DFT results

Formula  Functional  Remark  GBE [J m-2]
asymmetric 46.8° grain boundary (1 -12 8)/(14 -3 2) (Σ19) in bcc Mo  GGA-PBEsol  not checked against measurements  2.24